Simulation summary

Calculations on a (100) slab of AgNiCo2 in I4/mmm (5.4 Å thick film) with DFT (r2SCAN) yield a net moment of 1.17 μB/atom.
With DFT (LDA), we obtain for a sheet of V2Sn2S3Se5 in Cm (1 layer) a net moment of 0.00 μB/atom.
Calculations on Ti6Ga2C in Fm-3m with DFT (PBEsol) yield a net moment of 0.21 μB/atom.
Calculations on a (11-20) slab of CuCoSr2P2 in P-6m2 (7.8 Å thick film) with HSE12s yield a net moment of 0.33 μB/atom.